r²SCAN predicts that triclinic CaGe$_{2}$O$_{5}$ has a theoretical lowest direct bandgap of 3.49 eV.